Computed values

Calculations on a neutral P monovacancy (V$_{\mathrm{P}}$) (next to 2 Al and 2 In) in Al$_3$GaIn$_2$P$_6$ [No. 5] (36-atom host supercell) with LDA (remark: doubtful: the moment doesn't fit the electron count, so bands are partly filled on this k-mesh) yield a net μ$_{spin}$ per cell of 0.694 μB and a largest atomic spin magnetic moment of 0.210 μB.
Calculations on a neutral Ti monovacancy (V$_{\mathrm{Ti}}$) in indium titanate [No. 63] (32-atom host supercell) with LDA yield a net μ$_{spin}$ per cell of 2 μB and a largest atomic spin magnetic moment of 0.729 μB.
With MS1, we obtain for a neutral Os-on-Sb antisite defect (Os$_{\mathrm{Sb}}$) in OsNbSb [No. 216] (24-atom host supercell) a net μ$_{spin}$ per cell of 1.071 μB and a largest atomic spin magnetic moment of 0.248 μB.
With TASK, we obtain for Zr-site Ta (Ta$_{\mathrm{Zr}}$) (site 3 of 3) in Zr$_3$HfS$_6$Se$_2$ [No. 10] (1 out of 6) (remark: doubtful) a net μ$_{spin}$ per cell of 0.989 μB and a largest atomic spin magnetic moment of 0.546 μB.
Calculations on a neutral Fe-on-Ga antisite defect (Fe$_{\mathrm{Ga}}$) in AlGaFe [No. 107] (27-atom host supercell) with AM05 (remark: doubtful: the moment doesn't fit the electron count, so bands are partly filled on this k-mesh) yield a net μ$_{spin}$ per cell of 5.225 μB and a largest atomic spin magnetic moment of 2.707 μB.
With LDA, we obtain for Se-site Sb (Sb$_{\mathrm{Se}}$) (next to 2 Ba, 1 Ca and 3 Sr) in CaSr$_2$BaSe$_4$ [No. 10] (1 out of 16) a net μ$_{spin}$ per cell of 0.998 μB and a largest atomic spin magnetic moment of 0.257 μB.
Calculations on Mg substituting for Bi in demicheleite-(Cl) (BiSCl) [Pnma] (25% Mg) with PBEsol+D3 (remark: doubtful: it relaxed to a cell whose proportions differ from the given one's by over 8%) yield a net μ$_{spin}$ per cell of 0.001 μB and a largest atomic spin magnetic moment of 0.000 μB.
With PBEsol, we obtain for a neutral Cu monovacancy (V$_{\mathrm{Cu}}$) in CuCsSe$_4$ [No. 19] (48-atom host supercell) (remark: doubtful) a net μ$_{spin}$ per cell of 0.320 μB and a largest atomic spin magnetic moment of 0.033 μB.
Calculations on a neutral Zn-on-Te antisite defect (Zn$_{\mathrm{Te}}$) in Zn$_4$Se$_3$Te [No. 121] (32-atom host supercell) with LDA (remark: doubtful: a missing or small moment may come from starting with too little spin, or none) yield a net μ$_{spin}$ per cell of 0.000 μB and a largest atomic spin magnetic moment of 0.000 μB.
With DD-r2SCANH, we obtain for a neutral Na vacancy in RbNaO [P4/nmm] (24-atom cell) a net μ$_{spin}$ per cell of 1 μB.
With PBEsol, we obtain for Ti substituting for La in LaCO [C2/m] (1 in 8) (remark: doubtful) a net μ$_{spin}$ per cell of 0.897 μB and a largest atomic spin magnetic moment of 0.051 μB.
With vdW-DF-cx, we obtain for Ir substituting for Si (site 5 of 5) in SiC [P3m1] (1 in 20) (remark: doubtful) a net μ$_{spin}$ per cell of 0.500 μB and a largest atomic spin magnetic moment of 0.194 μB.
Calculations on a neutral Pb monovacancy (V$_{\mathrm{Pb}}$) (3-fold site) in ZnPbS$_2$ [No. 156] (32-atom host supercell) with BEEF-vdW (remark: doubtful: the moment doesn't fit the electron count, so bands are partly filled on this k-mesh) yield a net μ$_{spin}$ per cell of 1.882 μB and a largest atomic spin magnetic moment of 0.327 μB.
Calculations on a neutral Be self-interstitial (Be$_{\mathrm{i}}$) in VAgBeO$_4$ [No. 82] (35-atom host supercell) with PBEsol yield a net μ$_{spin}$ per cell of 2 μB and a largest atomic spin magnetic moment of 0.715 μB.
With optPBE-vdW, we obtain for a neutral Cr self-interstitial (Cr$_{\mathrm{i}}$) in OsCrTlO$_6$ [No. 149] (27-atom host supercell) a net μ$_{spin}$ per cell of 8.916 μB and a largest atomic spin magnetic moment of 2.602 μB.
With HSE06+D3(BJ), we obtain for a neutral interstitial H atom (H$_{\mathrm{i}}$) in VW$_3$S$_5$Se$_3$ [No. 156] (36-atom host supercell) a net μ$_{spin}$ per cell of 1.988 μB and a largest atomic spin magnetic moment of 0.640 μB.